Simulation summary

| crystal | space group | system | method | result |
|---|---|---|---|---|
| Ti2MoCu | P4/mmm | - | WC | density of states N(E) averaged over approximately E_F ± 0.4 eV 0.992 states/eV per atom |
| Ag2O3 | Fdd2 | - | HSE | calculated band gap E_g 1.7 eV |
| YPtSiGe | Amm2 | 1 + 1 superlattice | vdW-DF-cx | density of states N(E) averaged over approximately E_F ± 0.4 eV 0.332 states/eV per atom |
| Ca2SiGeO6 | Fm-3m | 1 + 1 superlattice | DD-r²SCANH | calculated band gap E_g 5.6 eV |